| compound | symmetry | case | method | remark | result |
|---|---|---|---|---|---|
| Cu | Fm-3m | solute Si on the (111) surface, unreconstructed, with the A step (close-packed, with a square microfacet), on the vicinal (557) surface with terraces 12.4 Å wide, one Si per 7.6 Å of step | DFT-PBEsol | not checked against measurements; sensitive to the k-mesh; the binding is too near zero to tell its sign | energy gain on moving from the preferred terrace site to the preferred step site (positive if more stable at the step) 0.00 eV; change in step formation energy per unit length when Si moves from a terrace site to a step site 0 meV/Å; log10 enrichment factor of the preferred step site over the preferred terrace site from dilute-limit Boltzmann statistics at 25 °C 0.0; log10 enrichment factor of the preferred step site over the preferred terrace site from dilute-limit Boltzmann statistics at 200 °C 0.0; log10 enrichment factor of the preferred step site over the preferred terrace site from dilute-limit Boltzmann statistics at 400 °C 0.0 |
| Ru | P63/mmc, hexagonal | atomic H_ads on the (0001) face, (01-19) vicinal, no reconstruction, terraces averaging 10.5 Å in width separated by alternating A- and B-type steps, for the close-packed A-step with a square microfacet, coverage of one H per 8.1 Å of step | r²SCAN+rVV10 on rescaled PBEsol geometries | not checked against measurements; the binding is too near zero to tell its sign | energy gain on moving from the preferred terrace site to the preferred step site (positive if more stable at the step) 0.01 eV; change in step formation energy per unit length when H moves from a terrace site to a step site -1 meV/Å; log10 enrichment factor of the preferred step site over the preferred terrace site from dilute-limit Boltzmann statistics at 25 °C 0.1; log10 enrichment factor of the preferred step site over the preferred terrace site from dilute-limit Boltzmann statistics at 200 °C 0.1; log10 enrichment factor of the preferred step site over the preferred terrace site from dilute-limit Boltzmann statistics at 400 °C 0.1 |